Simulation summary

[r²SCAN ΔSCF on r²SCAN+rVV10 geometries] bare RuAl(110) surface, Cl atom (in Cl4Mo; bonded to Mo, and to Al and Ru of the surface) of reacted MoCl5 (split into Cl4Mo (on Al and Ru) and Cl (on Al and Ru)), adsorption density 1.00 nm⁻² (remark: not checked against measurements; other products may be lower): chemical shift of the chlorine 2p3/2 binding energy relative to chlorine bonded to hydrogen in HCl vapour, corrected by adding the work function of the adsorbate-free surface = -3.86 eV, Cl 2p3/2 CLS in the initial-state approximation, relative to Cl bonded to H in gas-phase HCl, after addition of the adsorbate-free slab's work function = 0.39 eV, final-state effect on the Cl 2p3/2 core-electron binding energy shift from Cl bonded to H in gaseous HCl, with energy scales aligned by adding the adsorbate-free surface's work function = -4.25 eV